Simulation summary

* cyclo[CCHCHCHCH] adsorbed on Rh(111) precovered with 3.0 I per nm², 1.01 nm² cell: RPBE//rev-vdW-DF2 (remark: the same calculation in rev-vdW-DF2 missed its lab check on clean surfaces) E_f (vs. CH₄(g), H₂(g)) 6.95 eV, change in adsorption energy relative to the clean surface (positive = weaker binding) 0.29 eV
* fluorinated rutile GeO2(110), with 5.6 terminal F and 5.6 bridging F per nm², etch step *GeF2 + HCl(g) → *GeF2-Cl + H (on 1 O) (HCl splitting its H-Cl bond), at a site with one Ge that starts bonded to O at 1.84, O at 1.84, O at 1.86, O at 1.86, F at 1.92 and F at 1.92 Å, 1.07 nm² cell: r²SCAN+rVV10 (remark: not checked against measurements; sensitive to the slab's thickness) E_act (adsorbed reactants → TS) 2.43 eV, saddle-point energy relative to the separated-reactant asymptote 2.15 eV
* gaseous InEtCl2⁺, doublet, cation of: dichloro(ethyl)indium: ωB97X-D3(BJ) distance from central In to ligand C 2.420 Å, distance from central In to ligand Cl 2.235 Å, smallest C–In–Cl bond angle 104 °, widest C–In–Cl angle 105 °, chlorine–indium–chlorine angle 152 °
* AlN, C–Si defect pair (C_N–Si_Al), charge 0, atom: Si with 1 C at 1.78 Å and 3 N at 1.81 Å, part of the defect: PBEsol ΔSCF on r²SCAN geometries (remark: such values missed their lab check; the frozen core may make Si's shifts 10 to 20% too large) Si 2p binding energy minus that of silicon substituting for aluminum in charge state +1 -1.30 eV
* interstitially incorporated Al in amorphous TiSi₂O₆, charge +3, Fermi level at mid-gap, mean over cells' lowest sites: r2SCAN (remark: not checked against measurements; a learned potential made the glass) solution energy relative to bulk Al -3.10 eV, incorporation energy relative to an isolated Al atom -6.69 eV
* an extra Al atom in amorphous Ti35Al15N50, relaxed from the largest voids, mean over sites: PBEsol on r²SCAN geometries (remark: not checked against measurements; a learned potential made the glass) solution energy relative to bulk Al 0.03 eV
* amorphous SiO₂ surface with an OH density of 4.1 nm⁻², reaction O-H* + HfCp(NMe2)3 → O-Hf(C5H5)(NMe2)2* + HNMe2 (HfCp(NMe2)3 = (cyclopentadienyl)tris(dimethylamido)hafnium) at a full inhibitor layer of bis(dimethylamino)dimethylsilane (bound by SiMe2(NMe2)2 + H* → SiC4H12N* + C2H7N; 2.1 per nm²), less one molecule per cell,, 1.45 nm² cell: optB88-vdW//r²SCAN+rVV10 (remark: not checked against measurements; one patch of a glass that a learned potential made; the reference layer relaxed to a lower form; the slab has a lower form) ΔE‡ relative to the separated reactants -1.03 eV, surface reaction barrier starting from the adsorbed state 0.14 eV, transition-state energy difference between the inhibited and uninhibited surfaces (inhibited − uninhibited, each at its best site) 0.87 eV, energy change of reaction from isolated reactants to adsorbed products -2.15 eV, ΔE, separated reactants → separated products -1.60 eV
* reaction AlCpI2* → AlCpI* + I* on Al/Rh-terminated RhAl(110): rev-vdW-DF2 (remark: this method puts whole depositions too far uphill) ΔEr (each adsorbed species calculated separately) -0.51 eV
* an adlayer of CH3C on Ir(111), 1.03 nm² cell: r²SCAN+rVV10//rev-vdW-DF2 average formation energy per adsorbate at a coverage of 7.8 nm⁻², relative to gas-phase CH₄ and H₂ 1.01 eV, average formation energy per adsorbate at a coverage of 9.7 nm⁻², relative to gas-phase CH₄ and H₂ 1.36 eV
* regular Zn-O bond near the a-HfO₂/a-InGaZnO₄ interface, 0.4 Å into the amorphous HfO2 from interface 1, total charge 0, reaction: Zn-O + H2 → Zn-H + H-O: HSE06 (remark: one path at one site in one model; the reactants have a lower arrangement; not checked against measurements) Ea (forward) 0.77 eV
* gaseous H3PO4, name: phosphoric acid: CCSD(T)//ωB97X-D3(BJ) vertical ionization potential 11.63 eV
* hexagonal Co [No. 194], one boron atom captured by a single vacancy, ferromagnetic, vacancies in equilibrium, under 1 bar each of B2H6 and H2, if no compound forms: RPBE (remark: not checked against measurements; beyond the dilute limit, so only a formal value) log10 of the equilibrium concentration of dissolved B in atoms per host atom at 400 °C 0.1, log10 of the equilibrium concentration of dissolved B in atoms per host atom at 800 °C 2.8
* intermediate of the gas-phase ligand exchange Ir(acac)(CO)2 + Al(CH3)2Cl → IrCl(CO)2 + Al(acac)(CH3)2, singlet, with both the old and the new bonds; acac: acetylacetonate: PW6B95-D3(BJ)//ωB97X-D3(BJ) (remark: not checked against measurements) ΔH(298 K) relative to separated reactants -84.1 kJ mol⁻¹
* amorphous In-Ga-Zn-O (In:Ga:Zn = 1:1:4), Zn atom (bonded to 4 O; 3.98 Å from the defect) at interstitial H (charge -1; as H on metal; nearest metals Zn at 1.7 Å, Zn at 1.8 Å, Zn at 2.4 Å, Zn at 2.6 Å and Zn at 2.6 Å): r2SCAN (remark: such values missed their lab check; a learned potential made the glass; usually not the lowest form at this charge) nuclear quadrupole coupling constant C_Q of ⁶⁷Zn -19.2 MHz, asymmetry parameter of the nuclear quadrupole interaction 0.76
* α-Al₂O₃, P-for-Al substitution, net spin 1 μB at charge -3 and 0 μB at charge -4: r²SCAN + one-dimensional multiphonon theory with HSE06 coupling (remark: one charge is never the lowest (negative U); an unsure charge correction; the repulsion is overstated; such values missed their lab check badly, and real capture can be far faster) electron capture cross-section σn at 300 K via direct multiphonon emission, defect charge q = -3 before capture 1.1e-23 cm²
* the gas-phase dissociation Y(vinyl)Cl2 → YCl2 + C2H3: B2GP-PLYP-D3(BJ)//ωB97X-D3(BJ) (remark: not checked against measurements) ΔE_diss(0 K) 3.47 eV
* dissociation of adsorbed H₂ into 2 adsorbed H atoms on Mo(110) at a Cl precoverage of 8.9 nm⁻², 1.12 nm² cell: RPBE//rev-vdW-DF2 (remark: not checked against measurements; the layer rearranges into a higher form than its reference, and a lower one may exist) ΔEr (each adsorbed species calculated separately) 0.03 eV
* reaction [Zr(OH)₄(H₂O)₂] + NH₃ ⇌ [Zr(NH₃)(OH)₄(H₂O)] + H₂O in aqueous solution: PBE0-D3(BJ)/SMD//B3LYP-D4 with 12 explicit outer waters (remark: not checked against measurements, and ωB97M-V/SMD's mean absolute error on binding constants is 1.8 log units) log_10 K (25 °C) 1.8
* the gas-phase reaction Ru(tmm)(CO)2 + Si(OH)3(Si(OH)3) → Ru(Si(OH)3)2(tmm)(CO)2, second reactant: a molecular model of an oxygen vacancy, which is an Si-Si bond; surface modeled: silica; tmm: trimethylenemethane: transition-state theory with Eckart tunneling on r²SCAN-D4//ωB97X-D3(BJ) (remark: not checked against measurements; overstated, as the saddle lies below the reactants) log10(k∞/cm³ molecule⁻¹ s⁻¹) at 100 °C -13.0, log10(k∞/cm³ molecule⁻¹ s⁻¹) at 200 °C -13.8, log10(k∞/cm³ molecule⁻¹ s⁻¹) at 300 °C -14.3, log10(k∞/cm³ molecule⁻¹ s⁻¹) at 400 °C -14.7
* h-BN [P63/mmc], Y on B's site, in the growth that favours it most, with chemical potentials relative to the elements of -1.69 eV for Y and -0.42 eV for B: r²SCAN+rVV10 with HSE06 band edges (remark: not converged with the cell's size; an unsure finite-size correction; not checked against measurements) formation energy E_f of the defect with charge +2 for a Fermi level at the top of the valence band 3.88 eV
* C [Fd-3m], N on C's site next to interstitial H, charge +1, spin 1/2, about C3v symmetry, nucleus: C with 1 H at 1.20 Å and 3 C at 1.48 Å, with the most spin: r²SCAN on HSE06 geometries (remark: in a test radical the isotropic part was over 25% off the all-electron value) ¹³C Fermi contact term a 115 MHz, ¹³C anisotropic hyperfine parameter b (A∥ = a + 2b) 66.3 MHz
* amorphous In-Ga-Zn-O (In:Ga:Zn = 2:1:2), O atom (bonded to 1 In and 3 Zn; 3.57 Å from the defect) at an O vacancy (charge +2; the missing O was bonded to 1 Ga and 3 Zn; nearest metals Ga at 2.1 Å, Zn at 2.2 Å, Zn at 2.3 Å, Zn at 2.7 Å and Zn at 3.2 Å): LAK on r²SCAN geometries (remark: such values missed their lab check; a learned potential made the glass; includes a lasting rearrangement of the glass) ¹⁷O C_Q -2.22 MHz
* orthorhombic RhSi [No. 62], suspended (001)-oriented film, 0.32 nm in thickness,, 4 atomic layers, both faces Si-terminated and cut 0.93 Å above the next Rh layer, 300 K, current along [100]: r2SCAN (remark: not checked against measurements; the relaxation wasn't fully converged; magnetic here, unlike the bulk, perhaps spuriously; functionals differ widely on its moments) ballistic electrical conductance per unit width with a rigid -0.2 eV shift of the Fermi level 2.72 G₀/nm, ballistic electrical conductance per unit width with a rigid -0.1 eV shift of the Fermi level 2.49 G₀/nm, ballistic electrical conductance per unit width with a rigid +0.1 eV shift of the Fermi level 2.62 G₀/nm, ballistic electrical conductance per unit width with a rigid +0.2 eV shift of the Fermi level 2.88 G₀/nm
* Lu-Nb co-doped m-Hf₀.₅Zr₀.₅O₂ (P21/c), 12.5 cat% Lu and 12.5 cat% Nb, stress-free, one quasi-random Hf12Zr12Lu4Nb4O64 cell: r²SCAN+rVV10 (remark: not checked against measurements) average ion-clamped dielectric constant ε∞ 4.89
* CHNH* → CNH* + H* on Ru(0001): RPBE//rev-vdW-DF2 activation energy from the adsorbed reactant 0.71 eV
* gaseous FeI2(CO)2⁺, quartet, rearranged, cation of: dicarbonyldiiodoiron: PBE0-D3(BJ)//ωB97X-D3(BJ) (remark: the doublet is spin-contaminated, so the true gap may differ much) doublet-state electronic energy with respect to the quartet state 0.44 eV
* slab model of the monoclinic HfO₂ (001) surface (P21/c, free-standing, 6 cation layers), with 2 HF taken up on each face per 26 Å² cell: r²SCAN on r²SCAN+rVV10 geometries (remark: not checked against measurements; sensitive to the arrangement of H) unsigned vacuum potential jump ΔV_vac between opposite faces 0.58 eV
* gaseous BH3(py)⁺, doublet, cation of: trihydrido(pyridine)boron: ωB97X-D3(BJ) ZPVE 3.283 eV
* wurtzite Al₀.₇₅Sc₀.₂₅N with 8.33% Ga on the cation sublattice, (0001) film at +1% biaxial strain, one quasi-random Al32Sc12Ga4N48 cell, uniform polarization reversal through the layered hexagonal structure: LDA (remark: the same calculation in r2SCAN+rVV10 missed its lab check; real films switch at far lower fields) homogeneous-switching coercive field from the path's steepest slope, forward 20.9 MV/cm, intrinsic Ec from the steepest slope of the path (backward) 20.3 MV/cm
* unpassivated GaN(101̄0) surface, etch step *GaCl + Cl2(g) → *GaCl-Cl + Cl (on 1 N) (Cl2 splitting its Cl-Cl bond; once the site has reacted with 1 Cl2), 0.99 nm² cell: HSE06-D3(BJ)//r²SCAN+rVV10 (remark: not checked against measurements) adsorption energy of the unreacted molecule (negative = exothermic) -0.69 eV
* fragmentation of adsorbed CH₂NH into CH₂ and NH adspecies on Si-terminated NbSi₂(101̄2): r²SCAN+rVV10//rev-vdW-DF2 (remark: the same calculation in rev-vdW-DF2 missed its lab check; the surface itself rearranges) activation energy from the adsorbed reactant 1.01 eV, transition-state energy referenced to the vapour-phase reactant -1.09 eV
* polar Pca2_1 Hf₀.₅Zr₀.₅O₂(001) slab between the (110) faces of two molybdenum electrodes shorted together, 8 cation planes thick, ordered alloy, bcc Mo strained to fit the film, abrupt single-domain model, polarization counted from cubic fluorite, with 1/2 O added for each outermost cation at its top interface, at the bottom electrode: LDA on r²SCAN+rVV10 geometries (remark: the same calculation in r2SCAN+rVV10 missed its lab check; includes any change in the interface's bonding) ΔφBn on switching P from pointing toward the electrode to pointing away from it 0.19 eV